Calculated properties

Formula; Space group; System; Functional; Remark; Result
PrVO₃; P2₁/c; -; r²SCAN+DMFT at 600 K with no U on the anions; "as a metal, which may be false; 4f levels left out"; "DMFT reflectance at 633 nm 14 %; Eg (paramagnetic, DMFT optics) 0.0 eV"
Ba3MgRu2O9; P63/mmc; double counting: following, bands: r2scan, kelvin: 600, wavelength: 633; r²SCAN+DMFT at 600 K with a U on the anions; -; "DMFT reflectance at 633 nm 10 %; absorption coefficient at a wavelength of 633 nm from dynamical mean-field theory 0.8 per μm; E(α = 5 μm⁻¹) in DMFT (insulator) 1.0 eV; DMFT solar absorptance of an insulating film 200 nm thick 49 %"